bare β-Si₃N₄(10-10) slab, etch step HBr(g) → Br (on 1 Si) + H (on 1 N) (HBr splitting its H-Br bond, starting over Si and N), supercell cross-section 1.32 nm²
functional: transition-state theory on RPBE//r2SCAN+rVV10
remark: not checked against measurements
log10 of the rate constant in s⁻¹ for reaction from the adsorbed state at 25 °C: 9.0
log10 of the rate constant in s⁻¹ for reaction from the adsorbed state at 250 °C: 10.5
log10 of the rate constant in s⁻¹ for reaction from the adsorbed state at 600 °C: 11.2

otherwise hydrogen-covered (000-1) face of 4H-SiC with bilayer steps, reaction SiH3* + H* → SiH2* + H2(g) (elimination from an adsorbed fragment; the group's H leaves with the other site's H, and its Si atom bonds to that site) at an atom of a step's edge and a top atom bonded to it (Si-SiH3 and C-H), periodic surface cell, 2.62 nm²
functional: transition-state theory on rev-vdW-DF2//r2SCAN+rVV10
remark: not checked against measurements
common logarithm of the reaction rate constant over the barrier (s⁻¹) at T = 1100 °C: -0.1
common logarithm of the reaction rate constant over the barrier (s⁻¹) at T = 1350 °C: 1.9
common logarithm of the reaction rate constant over the barrier (s⁻¹) at T = 1600 °C: 3.4

SiO₂(101) (α-cristobalite) with a surface hydroxyl density of 4.9 nm⁻² in the form of single silanols, etch step (*O)2(*S)SiF + HF(g) + H2O(g) → (*O)(*S)SiF2 + *OH + H2O(g) (HF breaking the Si-O back bond, with H2O as the proton's relay; S in place of one of the site's O neighbours), 1.63 nm^2 surface supercell
functional: transition-state theory on ωB97M-V//r2SCAN+rVV10
remark: r2SCAN+rVV10 missed its lab check on barriers; the products lie above the transition state
log10 of the rate constant (s⁻¹) from the adsorbed state at 25 °C: -8.4
log10 of the rate constant (s⁻¹) from the adsorbed state at 250 °C: 0.1
log10 of the rate constant (s⁻¹) from the adsorbed state at 600 °C: 4.6

otherwise clean silicon (001)-(2×1) surface, reaction SiHCl2* → SiHCl* + Cl* (decomposition of an adsorbed fragment; the group's Cl moves to a surface Si atom that is three or more bonds from its site, and its Si atom bonds to a surface Si atom that is two bonds from its site) at the two atoms of one dimer (Si-SiHCl2 and Si-H), periodic surface cell, 2.36 nm²
functional: transition-state theory on r2SCAN+rVV10
remark: this method missed its lab check on barriers; a state with two lone dangling bonds may have a lower, spin-polarized form
base-10 logarithm of the rate constant (s⁻¹) at 400 °C, with the start of the path as the reference state: 7.4
base-10 logarithm of the rate constant (s⁻¹) at 600 °C, with the start of the path as the reference state: 8.5
base-10 logarithm of the rate constant (s⁻¹) at 800 °C, with the start of the path as the reference state: 9.2
base-10 logarithm of the rate constant (s⁻¹) at 1000 °C, with the start of the path as the reference state: 9.7

InP(100)-(2×2), ending in P dimers with one H each, etch step *In + *PH + HF(g) + NH3(g) → *In-F + *PH-H + NH3(g) (HF splitting its H-F bond over In and PH, with NH3 as the proton's relay), 1.39 nm² cell
functional: transition-state theory on rev-vdW-DF2//r2SCAN+rVV10
remark: not checked against measurements
log10 of the rate constant (s⁻¹) from the adsorbed state at 25 °C: 0.9
log10 of the rate constant (s⁻¹) from the adsorbed state at 250 °C: 5.8
log10 of the rate constant (s⁻¹) from the adsorbed state at 600 °C: 8.4

Si0.5Ge0.5(100)-(2×1), with one Cl on each dimer atom, etch step (*Ge)SiCl3 + *Ge-Cl → *Ge-*Ge + SiCl4(g), where the two that stay were already bonded before the step (SiCl4 leaving, with a neighbour's Cl; once the site has reacted with 2 HCl), at the Si that starts bonded to Cl at 2.03, Cl at 2.03, Cl at 2.04 and Ge at 2.43 Å, whose 2.43 Å bond breaks, 1.22 nm² cell
functional: transition-state theory on RPBE//r2SCAN+rVV10
remark: r2SCAN+rVV10 missed its lab check on barriers; includes the strain of a crowded layer; one random arrangement of the alloy
decadic logarithm of the rate coefficient in s⁻¹ for passage over the barrier at 25 °C: 4.8
decadic logarithm of the rate coefficient in s⁻¹ for passage over the barrier at 250 °C: 8.4
decadic logarithm of the rate coefficient in s⁻¹ for passage over the barrier at 600 °C: 10.3

H-covered diamond(001)-2×1, reaction H* + H* → H2(g) (recombinative desorption) at the two atoms of one dimer (C-H and C-H), 1.01 nm² cell
functional: transition-state theory on ωB97M-V//r2SCAN+rVV10
remark: r2SCAN+rVV10 missed its lab check on barriers; a spin crossing wasn't calculated; its electronic state is in doubt; the saddle may be that of another motion
common logarithm of the reaction rate constant over the barrier (s⁻¹) at T = 700 °C: -8.9
common logarithm of the reaction rate constant over the barrier (s⁻¹) at T = 900 °C: -4.7
common logarithm of the reaction rate constant over the barrier (s⁻¹) at T = 1100 °C: -1.8

beta-ZrF₄ (100), ligand transfer F* + AlCl(CH3)2 → Cl* + AlF(CH3)2, which hands Cl to a top Zr atom (originally bonded to 6 F), 1.54 nm^2 surface supercell
functional: transition-state theory on ωB97M-V//r2SCAN+rVV10
remark: r2SCAN+rVV10 missed its lab check on barriers; a higher saddle may lie on the way; a lower path may exist; the products lie above the transition state
log10 of the rate constant (s⁻¹) from the adsorbed state at 150 °C: 9.1
log10 of the rate constant (s⁻¹) from the adsorbed state at 250 °C: 9.7
log10 of the rate constant (s⁻¹) from the adsorbed state at 350 °C: 10.2